Simulation summary

argutite (GeO2), -1% (001) biaxial strain by PBEsol => theoretical E_g (direct) 1.660 eV; vs observed: unstrained GeO2 (rutile, P42/mnm): band gap = 4.68 eV